{"formula": "hexagonal NaZnAs", "sg": "P-6m2", "xc": "HSE", "calculated smallest direct band-gap energy Eg,dir [eV]": 0.98, "crystallographic density Dx [g/cm^3]": 3.92, "energy relative to competing phases [meV atom⁻¹]": 51}
{"formula": "HfVF8", "sg": "Cmmm", "xc": "HSE", "calculated smallest direct band-gap energy Eg,dir [eV]": 4.13}
{"formula": "trigonal KLi2MnF6", "sg": "P-3", "xc": "r2SCAN+U", "calculated smallest direct band-gap energy Eg,dir [eV]": 0.67}
{"formula": "orthorhombic barium metasilicate", "sg": "P2_12_12_1", "measured": "density 4.4 g/cm³ (given as specific gravity)", "xc": "HSE", "calculated smallest direct band-gap energy Eg,dir [eV]": 6.48, "crystallographic density Dx [g/cm^3]": 4.38, "energy relative to competing phases [meV atom⁻¹]": 23}
{"formula": "tetragonal KAuBr2", "sg": "I4/mcm", "xc": "r2SCAN+rVV10", "calculated smallest direct band-gap energy Eg,dir [eV]": 3.30}
{"formula": "orthorhombic CsInSnCl6", "sg": "Pna2_1", "xc": "HSEsol", "calculated smallest direct band-gap energy Eg,dir [eV]": 4.13, "calculated band gap in the presence of spin-orbit coupling [eV]": 4.13, "crystallographic density Dx [g/cm^3]": 3.08, "energy relative to competing phases [meV atom⁻¹]": 24}
{"formula": "KAg2PO4", "sg": "I-42m", "xc": "HSE", "calculated smallest direct band-gap energy Eg,dir [eV]": 3.58}
{"formula": "tetragonal CaLa2Te4", "sg": "I-42d", "xc": "HSE", "calculated smallest direct band-gap energy Eg,dir [eV]": 1.85}
{"formula": "AuGaI4", "sg": "I-4", "xc": "HSE", "calculated smallest direct band-gap energy Eg,dir [eV]": 2.97, "crystallographic density Dx [g/cm^3]": 5.07, "energy relative to competing phases [meV atom⁻¹]": 10}
{"formula": "trigonal NaZnAlAs2", "sg": "P3m1", "xc": "HSE", "calculated smallest direct band-gap energy Eg,dir [eV]": 1.37}
{"formula": "tetragonal La2CdSe4", "sg": "I-42d", "xc": "HSE", "calculated smallest direct band-gap energy Eg,dir [eV]": 1.97}
{"formula": "LuAgF4", "sg": "P-1", "xc": "HSE", "calculated smallest direct band-gap energy Eg,dir [eV]": 4.53, "crystallographic density Dx [g/cm^3]": 7.76}